Simulation summary

r2SCAN gives Al3CoTa2 [R-3m, #166] a near-Fermi-level density of states (DOS, window half-width ≈ 0.2 eV) of 0.754 states/eV per atom. vdW-DF-cx predicts that CdPb3S2Se2 [R3m, #160] has a hole effective mass (harmonic mean over directions) of 0.256 m₀. LDA predicts that BeSe [P-3m1, #164] has a computed band gap E_g of 2.70 eV. Experimentally, BeSe (adamantine, F-43m) has a band gap of 4.3 eV (300 K). r2SCAN gives Cu3AuSr4 [Pmm2, #25] a near-Fermi-level density of states (DOS, window half-width ≈ 0.2 eV) of 0.529 states/eV per atom. SOGGA11 predicts that CoLa2MgO6 [R-3, #148] (+0.8% uniaxial strain along [0001]) has a V/N of 11.5 Å³ per atom. r²SCAN+D3(BJ) predicts that HfSe3 [P21/m, #11] (-0.75% uniaxial strain along [010]) has a computed lowest direct band-gap energy E_dir of 0.757 eV. BEEF-vdW predicts that Al2Ga2AsSb3 [Fmm2, #42] has a formation energy per atom of -0.21 eV per atom. HSE06 predicts that cubic Al3Ti (-1.5% biaxial strain in the (001) plane) has a near-Fermi-level density of states (DOS, window half-width ≈ 0.2 eV) of 0.437 states/eV per atom and a ⟨v_F⟩ of 6.699 10⁵ m/s. PBEsol gives Rb2Se5 [C2/m, #12] a computed lowest direct band-gap energy E_dir of 0.840 eV. MS0 predicts that Nb2KCsO6 [Amm2, #38] has a hole effective mass (harmonic mean over directions) of 1.845 m₀. PBEsol predicts that Ca [I4/mmm, #139] has a near-Fermi-level density of states (DOS, window half-width ≈ 0.2 eV) of 1.482 states/eV per atom, a ⟨v_F⟩ of 2.980 10⁵ m/s, a single-crystal elastic constant C11 of 15.99 GPa, a single-crystal elastic constant C12 of 20.03 GPa, a single-crystal elastic constant C13 of 15.50 GPa and a single-crystal elastic constant C33 of 22.42 GPa. r2SCAN predicts that Mn4TiTaB2 [Amm2, #38] (+2.4% uniaxial strain along [100]) (remark: doubtful) has a V/N of 11.7 Å³ per atom.